DFT-r2SCAN gives Pr<sub>2</sub>AlO<sub>3</sub>N (space group I4mm) an atomic volume of 13 Å³/atom.